hydroxylated monoclinic ZrO2(-111) facet bearing 4.5 bridging OH groups per square nanometer, reaction [C4H9S]* + Ru(EtCp)2 → EtCp* + [C4H9S]Ru(EtCp)* (Ru(EtCp)2 = bis(ethylcyclopentadienyl)ruthenium) at a full inhibitor layer of butanethiol (bound by BuSH + OH* → C4H9S* + H2O; 3.0 per nm²), less one molecule per cell,, 1.33 nm² cell by ωB97M-V//r2SCAN+rVV10 (remark: not checked against measurements; from a constrained structure, not a true saddle) → transition-state energy referenced to the reactants at infinite separation 1.14 eV, surface reaction barrier starting from the adsorbed state 2.39 eV
gaseous GaMe3(SMe2)⁻, doublet, in loosely held pieces, anion of: (dimethyl sulfide)trimethylgallium by ωB97X-D3(BJ) → shortest Ga–C distance 2.023 Å, distance between the gallium and sulfur atoms 2.346 Å
the reaction Ru(PhEt)(chd)* → Ru(PhEt)* + chd* on Ru(0001) precovered with 5.0 O per nm², 1.59 nm² cell, PhEt: ethylbenzene, chd: 1,3-cyclohexadiene by rev-vdW-DF2 (remark: this method missed its lab check on clean surfaces' barriers; the clean surface's value is doubtful; DFT didn't follow the whole path; it binds differently on the clean surface) → ΔΔE_TS (covered − clean, each vs. gas phase) 2.22 eV
β-Si3N4(0001) surface with OH and NH densities of 6.0 and 6.0 nm⁻², respectively, reaction O-H* + MoO2(acac)2 → O-MoO(OH)(acac)2* (MoO2(acac)2 = bis(acetylacetonato)dioxomolybdenum), 1.50 nm² cell by HSE06-D3(BJ)//r2SCAN+rVV10 (remark: r2SCAN+rVV10 missed its lab check on barriers; a higher saddle may lie on the way; an unconfirmed saddle; the slab has a lower form) → surface reaction barrier starting from the adsorbed state 1.50 eV, transition-state energy referenced to the reactants at infinite separation 0.03 eV
AlCl3 on the Al/Ir-terminated (110) surface of IrAl by detailed balance with unit sticking on RPBE//rev-vdW-DF2 (remark: the same calculation in rev-vdW-DF2 missed its lab check on binding energies) → log10(k_d/s⁻¹) for desorption at 200 °C 5.9, log10(k_d/s⁻¹) for desorption at 300 °C 7.7, log10(k_d/s⁻¹) for desorption at 400 °C 9.0
decomposition of chemisorbed or physisorbed CH3C(CH2)CH3 to surface-bound CH3C(CH2)CH2 and H on Al/Rh-terminated RhAl(110) by harmonic transition-state theory on optB88-vdW//rev-vdW-DF2 (remark: the same calculation in rev-vdW-DF2 missed its lab check on barriers) → log10 of the forward rate coefficient in s⁻¹ at 200 °C 5.7, log10 of the forward rate coefficient in s⁻¹ at 300 °C 7.0, log10 of the forward rate coefficient in s⁻¹ at 400 °C 8.0, log₁₀(k_−1/s⁻¹), reverse step, per site with θ = 1 for each reacting adsorbate, T = 300 °C 5.7, log10 of the probability of reaction per surface impingement from the gas at 300 °C -2.9
Si3Ge:B (P-4m2, [B] = 1.9×10²⁰ cm⁻³, 1.56% of Ge sites), ordered alloy, periodic array of neutral dopants, at the undoped r2SCAN lattice, no spin-orbit coupling by TASK on r2SCAN geometries (remark: the same calculation in HSE06 missed its lab check) → computed shift in bandgap energy from the undoped to the doped crystal (host-like band edges) -0.001 eV
CHNC(CH3)NC* + O* -> CNC(CH3)NC* + OH* on Co (0001) by optB88-vdW//rev-vdW-DF2 (remark: the same calculation in rev-vdW-DF2 missed its lab check) → E_a relative to separately adsorbed reactants 1.13 eV
wurtzite Al0.83Sc0.17N with Y on 4.17% of the cation sites, stress-free, one quasi-random Al38Sc8Y2N48 cell, lowest unconstrained path found for polarization reversal in 48 formula units by PBEsol (remark: not checked against measurements) → energy barrier to polarisation reversal, ΔE_b 71.5 meV per formula unit
oxygen vacancy (V_O) close to the interface between amorphous Al2O3 and amorphous InGaZnO4, 0.4 Å into the amorphous Al2O3 from interface 2, at a site bonded to 2 Al + 2 In, Fermi level at the VBM of amorphous InGaZnO4, against O2 molecules by HISS (remark: one site in one model; includes a wider rearrangement of the stack; not converged with the cell's size; an unsure charge correction; a lower structure may be missing; not checked against measurements) → formation energy for a defect charge of +2 -2.53 eV
thermal ALD of molybdenum films on Mo(321) from Mo(C6H6)2, with H2 as the second reactant, doses: 10 Pa for 2 s then 100 Pa for 10 s, with 5 s purges by a mean-field microkinetic model on RPBE//rev-vdW-DF2 (worse than guessing on published processes) (remark: this model missed its lab check; every site acts as a step edge in the model; the precursor already loosens a ligand as it lands; the model has no sink for the precursor's carbon, so any that stays limits growth; saturation is unsure, as dense layers rebuild the surface; self-limited growth, with solid Mo2C favoured; not yet steady) → net Mo atom uptake per ALD cycle at 200 °C 0.87 atoms/nm²
metathesis reaction SiH2Cl2 + BH3 → SiH3Cl + BH2Cl in the gas phase by CCSD(T)//ωB97X-D3(BJ) (remark: not checked against measurements) → activation enthalpy ΔH‡ at 298 K for the singlet pathway from isolated reactants 52.3 kJ mol⁻¹